1. CH2C(CH2)N* → CH2C(CH)N* + H*, Al/Cu-terminated η2-CuAl(001), axes b < c < a: harmonic transition-state theory on rev-vdW-DF2 (remark: this method missed its lab check on barriers; the surface itself rearranges) log10(k_rev/s⁻¹) at 300 °C, per site at unit coverages 5.5
2. 2H-MoTe2:I (P63/mmc, [I] = 2.6×10²⁰ cm⁻³, 1% of Te sites), bulk layered crystal, periodic array of neutral dopants, at the undoped r2SCAN+rVV10 lattice, no spin-orbit coupling: LAK on r²SCAN+rVV10 geometries (remark: the same calculation in HSE06 missed its lab check; the sampled k-points may miss some valleys) electron optical effective mass (undoped host, same electron concentration, jellium background) 0.571 m_0, unscreened plasma frequency of the undoped host with the same number of electrons in a jellium background 0.792 eV